DFT results

monoclinic HfO2 in P21/c, Mg on Hf's site next to Sc on Hf's site, charge 0, spin 1/2, about C1 symmetry, nucleus: Mg with 7 O at 2.00 to 2.44 Å, part of the defect, 2.44 Å from the atom with the most spin
functional: HSE06
spin-up minus spin-down electron count in the atom's Voronoi cell: 0.002 electrons

diamond cubic Si in Fd-3m, Zn–Li defect pair (Zn_Si–Li_i), charge 0, spin 1/2, about C1 symmetry, nucleus: Si with 4 Si at 2.36 to 2.37 Å, 7.69 Å from the atom with the most spin
functional: DD-PBE0 on HSE06 geometries
remark: probably depends on the cell's size
spin-up minus spin-down electron count in the atom's Voronoi cell: 0.021 electrons

zinc-blende GaP, P antisite on the Ga site, charge -1, spin 1/2, about C3v symmetry, nucleus: P with 3 Ga at 2.32 Å, 3.2 Å from the atom with the most spin
functional: r²SCAN on HSE06 geometries
spin-up minus spin-down electron count in the atom's Voronoi cell: 0.026 electrons

4H-SiC, C–S defect pair (C_Si–S_C), 4H polytype, charge +1, spin 1/2, on the hexagonal site of C and the quasi-cubic site of Si, about Cs symmetry, nucleus: C with 1 C at 1.56 Å and 3 Si at 1.89 to 1.96 Å, 1.56 Å from the atom with the most spin, mean of 2 alike
functional: r²SCAN on HSE06 geometries
spin-up minus spin-down electron count in the atom's Voronoi cell: 0.008 electrons

monoclinic ZrO2 in P2_1/c, La–La defect pair (La_Zr–La_Zr), charge -1, spin 1/2, about C1 symmetry, nucleus: Zr with 7 O at 2.07 to 2.20 Å, 2.18 Å from the atom with the most spin
functional: r²SCAN on HSE06 geometries
remark: this charge is never the stable one
spin-up minus spin-down electron count in the atom's Voronoi cell: -0.017 electrons

rutile TiO2 in P42/mnm, Mg on Ti's site next to Mg on Ti's site, charge -1, spin 1/2, about C1 symmetry, nucleus: Mg with 6 O at 1.90 to 2.07 Å, part of the defect, 2.07 Å from the atom with the most spin
functional: r²SCAN on HSE06 geometries
remark: this charge is never the stable one
spin-up minus spin-down electron count in the atom's Voronoi cell: -0.001 electrons

low quartz (SiO2), P–Zr defect pair (P_Si–Zr_Si), charge 0, spin 1/2, about C1 symmetry, nucleus: P with 4 O at 1.58 to 1.73 Å, part of the defect and with the most spin
functional: HSE06
remark: this charge is never the stable one
spin-up minus spin-down electron count in the atom's Voronoi cell: 0.553 electrons
s-orbital spin population in the atom's PAW sphere: 0.150 electrons
p contribution to the site's PAW-sphere spin magnetisation: 0.193 electrons
d-orbital spin population in the atom's PAW sphere: 0.041 electrons

HfSiO4 in I4_1/amd, Ti substituting for Hf, charge -1, spin 1/2, about D2d symmetry, nucleus: O with 1 Si at 1.62 Å and 2 Hf at 2.12 to 2.25 Å, 4.05 Å from the atom with the most spin, mean of 8 alike
functional: r²SCAN on HSE06 geometries
spin-up minus spin-down electron count in the atom's Voronoi cell: 0.000 electrons

wurtzite GaN, In–F defect pair (In_Ga–F_i), charge 0, spin 1/2, about C1 symmetry, nucleus: Ga with 4 N at 1.90 to 1.93 Å, 1.9 Å from the atom with the most spin
functional: DD-PBE0 on HSE06 geometries
remark: this charge is never the stable one
spin-up minus spin-down electron count in the atom's Voronoi cell: -0.004 electrons

α-Al2O3 in R-3c, Rh interstitial, charge +2, spin 1/2, about Ci symmetry, nucleus: Rh with 6 O at 2.01 to 2.16 Å and 2 Al at 2.27 to 2.28 Å, part of the defect and with the most spin
functional: PBEsol on HSE06 geometries
spin-up minus spin-down electron count in the atom's Voronoi cell: 0.656 electrons

ordered Hf0.5Zr0.5O2 in Pc, Sc–Y defect pair (Sc_Hf–Y_Hf), polar orthorhombic phase, Hf and Zr in alternate (001) planes, charge -1, spin 1/2, about C1 symmetry, nucleus: Hf with 7 O at 2.08 to 2.23 Å, 3.58 Å from the atom with the most spin
functional: DD-PBE0 on HSE06 geometries
remark: this charge is never the stable one
spin-up minus spin-down electron count in the atom's Voronoi cell: -0.004 electrons

tetragonal SrTiO3 in I4/mcm, Ag on Ti's site, charge -1, spin 1, about C1 symmetry, nucleus: Ti with 6 O at 1.88 to 2.05 Å, 3.93 Å from the atom with the most spin, mean of 2 alike
functional: r²SCAN on HSE06 geometries
remark: some of the distortion may be the host's own
spin-up minus spin-down electron count in the atom's Voronoi cell: 0.021 electrons

zinc-blende InP, Cd–Cd defect pair (Cd_In–Cd_In), charge -1, spin 1/2, about C2v symmetry, nucleus: In with 4 P at 2.55 to 2.56 Å, 10.54 Å from the atom with the most spin, mean of 2 alike
functional: DD-PBE0 on HSE06 geometries
remark: probably depends on the cell's size
spin-up minus spin-down electron count in the atom's Voronoi cell: 0.002 electrons

beta-Ga2O3, Hf–Li defect pair (Hf_Ga–Li_Ga), charge +1, spin 1, on the Ga site with 4 O at a mean 1.84 Å and the Ga site with 6 O at a mean 2.00 Å, about C1 symmetry, nucleus: Ga with 4 O at 1.82 to 1.89 Å, 3.55 Å from the atom with the most spin
functional: DD-PBE0 on HSE06 geometries
spin-up minus spin-down electron count in the atom's Voronoi cell: -0.006 electrons

zinc-blende GaAs in F-43m, Co on Ga's site, charge -1, spin 3/2, about Td symmetry, nucleus: Co with 4 As at 2.42 Å, part of the defect and with the most spin
functional: HSE06
spin-up minus spin-down electron count in the atom's Voronoi cell: 2.583 electrons
s-orbital spin population in the atom's PAW sphere: 0.017 electrons
p contribution to the site's PAW-sphere spin magnetisation: 0.064 electrons
d-orbital spin population in the atom's PAW sphere: 2.394 electrons

wurtzite AlN, Mo substituting for Al, charge -1, spin 2, about C1 symmetry, nucleus: Al with 4 N at 1.86 to 1.91 Å, 3.13 Å from the atom with the most spin
functional: r²SCAN on HSE06 geometries
spin-up minus spin-down electron count in the atom's Voronoi cell: 0.021 electrons

cubic Y2O3, N–Si defect pair (N_O–Si_Y), charge -1, spin 1/2, on the Y site with 6 O at a mean 2.28 Å, about C1 symmetry, nucleus: Y with 6 O at 2.19 to 2.62 Å, with the most spin
functional: r²SCAN on HSE06 geometries
remark: this charge is never the stable one
spin-up minus spin-down electron count in the atom's Voronoi cell: 0.231 electrons

hexagonal La2O3, vanadium substituting for La, charge 0, spin 1, about C3v symmetry, nucleus: La with 7 O at 2.34 to 2.73 Å, 3.39 Å from the atom with the most spin, mean of 3 alike
functional: PBEsol on HSE06 geometries
spin-up minus spin-down electron count in the atom's Voronoi cell: 0.010 electrons

rutile SnO2, Tc substituting for Sn, charge +2, spin 1/2, about D2h symmetry, nucleus: Tc with 6 O at 1.89 to 1.93 Å, part of the defect and with the most spin
functional: HSE06
spin-up minus spin-down electron count in the atom's Voronoi cell: 0.844 electrons
s-orbital spin population in the atom's PAW sphere: 0.005 electrons
p contribution to the site's PAW-sphere spin magnetisation: 0.004 electrons
d-orbital spin population in the atom's PAW sphere: 0.821 electrons
f-projected spin magnetization within the atom's PAW sphere: 0.001 electrons

ZnGaInO4 in P2/m, Au substituting for Ga, Ga and Zn ordered in rows, charge -1, spin 1/2, about Cs symmetry, nucleus: Au with 5 O at 2.07 to 2.35 Å, part of the defect and with the most spin
functional: HSE06
spin-up minus spin-down electron count in the atom's Voronoi cell: 0.538 electrons
s-orbital spin population in the atom's PAW sphere: 0.011 electrons
p contribution to the site's PAW-sphere spin magnetisation: -0.009 electrons
d-orbital spin population in the atom's PAW sphere: 0.522 electrons

diamond-cubic Ge in Fd-3m, Bi on Ge's site next to a vacancy of Ge, at the measured lattice, charge 0, spin 1/2, about Cs symmetry, nucleus: Ge with 4 Ge at 2.45 to 2.48 Å, 4.2 Å from the atom with the most spin, mean of 2 alike
functional: HSE06
remark: probably depends on the cell's size; sensitive to the k-mesh
spin-up minus spin-down electron count in the atom's Voronoi cell: 0.022 electrons
s-orbital spin population in the atom's PAW sphere: 0.001 electrons
p contribution to the site's PAW-sphere spin magnetisation: 0.013 electrons

β-Si3N4 in P6_3/m, Pd substituting for Si, charge 0, spin 1, about C1 symmetry, nucleus: Pd with 4 N at 1.88 to 2.05 Å, part of the defect and with the most spin
functional: PBEsol on HSE06 geometries
remark: the ground state is unsure
spin-up minus spin-down electron count in the atom's Voronoi cell: 0.759 electrons

h-BN in P63/mmc, C on B's site next to interstitial H, at the measured lattice, charge +1, spin 1/2, about C3v symmetry, nucleus: C with 1 H at 1.20 Å and 3 N at 1.43 Å, part of the defect, 1.2 Å from the atom with the most spin
functional: r²SCAN on HSE06 geometries
remark: this charge is never the stable one
spin-up minus spin-down electron count in the atom's Voronoi cell: 0.041 electrons

zinc-blende Si0.5Ge0.5 in F-43m, Sn–H defect pair (Sn_Ge–H_i), an ordered alloy, charge 0, spin 1/2, about C3v symmetry, nucleus: H with 1 Si at 1.56 Å, part of the defect, 4.41 Å from the atom with the most spin
functional: DD-PBE0 on HSE06 geometries
remark: this charge is never the stable one; sensitive to the k-mesh
spin-up minus spin-down electron count in the atom's Voronoi cell: 0.041 electrons

Si2N2O in Cmc2_1, Bi substituting for Si, charge -2, spin 1/2, about C1 symmetry, nucleus: N with 2 Si at 1.64 Å, 2.65 Å from the atom with the most spin
functional: r²SCAN on HSE06 geometries
remark: this charge is never the stable one
spin-up minus spin-down electron count in the atom's Voronoi cell: 0.120 electrons